RPA@r²SCAN predicts that BeZnS2 (space group P-4m2) has an energy relative to the composition-weighted average of ZnS and BeS in their F-43m forms of 34.74 meV atom⁻¹.